We ran DFT-PBEsol on perovskite-phase SrTiO3 with Ba occupying 4 of the Sr sites in 8 formula units (one quasi-random cell, (001) film at -1% biaxial strain, space group P42mc) (remark: not checked against measurements; for one orientation of the dopants) and found that its ΔE_strain relative to the unstrained structure is 4.4 meV per formula unit and its ⟨σ∥⟩ (tension positive) is -1.6 GPa.
We ran DFT-PBEsol on r-TiO2 (rutile phase) ((100) film strained 25% of the way to the lattice of MoO2, space group C2) (remark: not checked against measurements; its symmetry isn't settled) and found that its ΔE_strain relative to the unstrained structure is 8.8 meV per formula unit, its ⟨σ∥⟩ (tension positive) is -2.0 GPa, its in-plane strain imposed via the basal lattice parameter (positive = tensile) is 1.37 % and its in-plane strain imposed via lattice parameter c (positive = tensile) is -1.41 %.
When TiO2 in the anatase structure ((101) film at -1% biaxial strain, space group C2/m) is calculated with DFT-PBEsol (remark: not checked against measurements), the ΔE_strain relative to the unstrained structure is 6.1 meV per formula unit and the ⟨σ∥⟩ (tension positive) is -2.8 GPa.
We ran r²SCAN+rVV10 on PbTiO3 with the perovskite structure ((001) film at -3% biaxial strain, space group P4mm) (remark: not checked against measurements; functionals give different forms of the perovskite cell) and found that its ΔE_strain relative to the unstrained structure is 0.4 meV per formula unit and its ⟨σ∥⟩ (tension positive) is -0.3 GPa.
When SrZrO3 with the perovskite structure ((110) film at 0% biaxial strain, space group P-1) is calculated with DFT (LDA) (remark: not checked against measurements), the ΔE_strain relative to the unstrained structure is 1.0 meV per formula unit and the ⟨σ∥⟩ (tension positive) is -0.1 GPa.
We ran r²SCAN+rVV10 on rutile TiO2 with 1 Ge for Ti in 8 formula units ((101) film clamped to the lattice of IrO2, space group P-1) (remark: not checked against measurements) and found that its ΔE_strain relative to the unstrained structure is 5.4 meV per formula unit, its ⟨σ∥⟩ (tension positive) is -1.4 GPa, its in-plane strain imposed via the basal lattice parameter (positive = tensile) is -1.98 % and its in-plane strain imposed via lattice parameter c (positive = tensile) is 7.33 %.
We ran DFT-PBEsol on MgO:Be (rock salt, 4 Be_Mg in 16 f.u.) (one quasi-random cell, (111) film at +2% biaxial strain, space group P1) (remark: not checked against measurements; for one orientation of the dopants) and found that its ΔE_strain relative to the unstrained structure is 13.4 meV per formula unit and its ⟨σ∥⟩ (tension positive) is 5.7 GPa.
We ran DFT (LDA) on perovskite LaLuO3 ((001) film at +2% biaxial strain, space group P21/m) (remark: not checked against measurements) and found that its ΔE_strain relative to the unstrained structure is 47.8 meV per formula unit and its ⟨σ∥⟩ (tension positive) is 5.4 GPa.
We ran DFT (LDA) on perovskite SrTiO3 with 1 Hf for Ti in 4 formula units ((001) film at 0% biaxial strain, space group P1) (remark: not checked against measurements; for one orientation of the dopants; its symmetry isn't settled) and found that its ΔE_strain relative to the unstrained structure is 2.9 meV per formula unit and its ⟨σ∥⟩ (tension positive) is 1.2 GPa.
When perovskite-phase SrTiO3 with Ba occupying 1 of the Sr sites in 4 formula units ((110) film at 0% biaxial strain, space group Pm) is calculated with r²SCAN+rVV10 (remark: not checked against measurements; for one orientation of the dopants), the ΔE_strain relative to the unstrained structure is 0.0 meV per formula unit and the ⟨σ∥⟩ (tension positive) is 0.1 GPa.
When perovskite SrTiO3 ((111) film at +2% biaxial strain, space group Cc) is calculated with DFT-PBEsol (remark: not checked against measurements; functionals give different space groups), the ΔE_strain relative to the unstrained structure is 44.4 meV per formula unit and the ⟨σ∥⟩ (tension positive) is 5.9 GPa.
We ran DFT-PBEsol on SrHfO3 with the perovskite structure ((001) film at -2% biaxial strain, space group P21/m) (remark: not checked against measurements) and found that its ΔE_strain relative to the unstrained structure is 54.8 meV per formula unit and its ⟨σ∥⟩ (tension positive) is -6.6 GPa.
We ran DFT (LDA) on the layered Ruddlesden-Popper perovskite Sr3Ti2O7 ((001) film clamped to the lattice of SrMoO3, space group Cmc21) (remark: not checked against measurements; functionals give different space groups) and found that its ΔE_strain relative to the unstrained structure is 94.4 meV per formula unit, its ⟨σ∥⟩ (tension positive) is 5.0 GPa and its biaxial epitaxial strain η (negative = compressive, positive = tensile) is 1.80 %.
When a rutile cell of 8 TiO2 formula units with 1 Ti replaced with Mg and 1 O atom removed (lowest arrangement found, (110) film at 0% biaxial strain, space group Cm) is calculated with DFT (LDA) (remark: not checked against measurements; for one orientation of the dopants), the ΔE_strain relative to the unstrained structure is 0.0 meV per formula unit and the ⟨σ∥⟩ (tension positive) is 0.0 GPa.
When rutile TiO2 with 1 Ti replaced by Hf in a supercell of 8 formula units ((110) film clamped to the lattice of MoO2, space group Cm) is calculated with r²SCAN+rVV10 (remark: not checked against measurements; for one orientation of the dopants), the ΔE_strain relative to the unstrained structure is 229.3 meV per formula unit, the ⟨σ∥⟩ (tension positive) is -13.2 GPa, the in-plane strain imposed via the basal lattice parameter (positive = tensile) is 4.92 % and the in-plane strain imposed via lattice parameter c (positive = tensile) is -6.90 %.
We ran r²SCAN+rVV10 on perovskite CaTiO3 ((111) film at 0% biaxial strain, space group Pnma) (remark: not checked against measurements; its symmetry isn't settled) and found that its ΔE_strain relative to the unstrained structure is 2.3 meV per formula unit and its ⟨σ∥⟩ (tension positive) is 0.9 GPa.